First-principles data

Calculations on Ba2ZnBi2 [Cmc21] with MACE-MPA-0 (machine-learned potential) yield a ΔEf of -0.69 eV atom⁻¹.
Calculations on a neutral vacant Mo site (VMo) (next to 2 Al, 4 Mo and 2 Ti) in TiMo6Al [C2/m] (pure-element reservoirs, 24-atom supercell) with DFT-LDA (remark: doubtful: it includes the strain energy of another functional's geometry) yield an E_f of 3.17 eV.
Calculations on the (1 1 0) surface of Y4NbN5 [I4] (film 10.6 angstroms in thickness) with DFT (PBEsol) yield a work function φ of 1.76 eV.
With r2SCAN+D4, we obtain for CaLa2ThN4 [I4/mmm] a hole effective mass (harmonic mean over directions) of 0.608 mₑ.